First-principles data

formula, symmetry, case, functional, result
hexagonal triberyllium dinitride, P63/mmc, +2.4% biaxial strain in the (0001) plane, PBEsol, frequency of the lowest Γ-point optical mode (negative values denote imaginary frequencies) 189.6 1/cm
rhombohedral Al2NP, R3m, at 7.5 GPa, r2SCAN, relative volume variation -5.368 %